Bi5AsSe3Te3 (space group P3m1), +2% biaxial strain in the (0001) plane
functional: PBE+D3(BJ)
out-of-plane strain normal to (0001): -2.266 %